Simulation summary

With DFT (r2SCAN), we obtain for BaEuZn4Si3Ge [Amm2] (1 + 1 superlattice) a spin polarisation in the vicinity of the Fermi level of 58.28 % and a largest on-site spin moment of 6.897 μ_B.
With MS-B86bl, we obtain for potassium dysprosium oxide (KDyO₂) [R3̄m, no. 166] a spin polarisation in the vicinity of the Fermi level of -100 % and a largest on-site spin moment of 4.758 μ_B.
Calculations on a 2D slab of manganese gallium selenide (Mn₂Ga₂Se₅) (two layers, parallel, Se over a deeper Se) with BEEF-vdW (remark: doubtful) yield a spin polarisation in the vicinity of the Fermi level of 14.60 %.
Calculations on Mn2Fe4SnSi [P4/mmm] (1 + 1 superlattice) with DFT (LDA) (remark: doubtful: the average over energy may be far from the value at the Fermi level itself, and can even change the other way) yield a spin polarisation in the vicinity of the Fermi level of 53.43 %.